DFT results

- strontium disilicide [R-3m], (11-20) face, t<sub>film</sub> = 9.7 Å: DFT-PBE (remark: doubtful: it includes the strain energy of another functional's geometry) surface energy γ 0.90 J/m2
- zirconium diselenide [Pca2<sub>1</sub>], (100) face, t<sub>film</sub> = 13.3 Å: DFT-PBEsol surface energy γ 0.86 J/m2
- palladium nickel indium antimonide PdNiInSb [Pmn2<sub>1</sub>], (100) face, t<sub>film</sub> = 5.5 Å: r2SCAN+rVV10 (remark: doubtful: it includes the strain energy of another functional's geometry) surface energy γ 1.30 J/m2
- B<sub>2</sub>NP [R3m], (11-20) face, t<sub>film</sub> = 7.3 Å: DFT-PBE surface energy γ 0.50 J/m2
- Al<sub>2</sub>B<sub>3</sub>P<sub>5</sub> [Cm], (010) face, t<sub>film</sub> = 6.8 Å: DFT-PBEsol surface energy γ 1.13 J/m2
- monoclinic copper(II) fluoride, (010) face, t<sub>film</sub> = 11.6 Å: DFT-PBEsol surface energy γ 0.52 J/m2
- LiNbO3-type zinc metatitanate, (11-20) face, t<sub>film</sub> = 10.3 Å: DFT-PBE surface energy γ 1.00 J/m2
- PtNiAl<sub>2</sub> intermetallic [P2<sub>1</sub>], (100) face, t<sub>film</sub> = 9.5 Å: DFT-PBEsol surface energy γ 1.80 J/m2
- Mo<sub>4</sub>Ag intermetallic [Fmmm], (010) face, t<sub>film</sub> = 6.6 Å: DFT (LDA) (remark: doubtful: it includes the strain energy of another functional's geometry) surface energy γ 2.79 J/m2
- LaAu intermetallic [Cmcm], (010) face, t<sub>film</sub> = 22.7 Å: DFT-r2SCAN (remark: doubtful: it includes the strain energy of another functional's geometry) surface energy γ 0.76 J/m2
- magnesium platinum silicide Mg<sub>2</sub>PtSi [P6<sub>3</sub>/mmc], (10-10) face, t<sub>film</sub> = 3.7 Å: DFT-PBE (remark: doubtful: it includes the strain energy of another functional's geometry) surface energy γ 1.20 J/m2
- rock-salt HfN [Fm-3m], (001) surface, 9.1 Å film: RPBE (remark: doubtful: it includes the strain energy of another functional's geometry) surface energy γ 1.44 J/m2
- SnGeO<sub>4</sub> [P-42<sub>1</sub>m], (100) face, t<sub>film</sub> = 9.2 Å: rigid-ion Morse (force field) surface energy γ 2.04 J/m2
- SiO2 [Pna21], (010) surface, 14.1 Å film: PET-MAD-S 1.6 (machine-learned potential) surface energy γ 2.13 J/m2 [measured: SiO2 (amorphous): mean surface energy = 0.259 J/m² (296 K, surface enthalpy, dried precipitated silica gel, heat of solution calorimetry)]
- sodium manganese fluoride NaMnF<sub>4</sub> [P2<sub>1</sub>/c], (001) face, t<sub>film</sub> = 11.2 Å: PBEsol+U (remark: doubtful: it includes the strain energy of another functional's geometry) surface energy γ 0.38 J/m2
- zinc-blende gallium nitride [F-43m], (110) face, t<sub>film</sub> = 7.9 Å: PBEsol+D3 (remark: doubtful: it includes the strain energy of another functional's geometry) surface energy γ 2.34 J/m2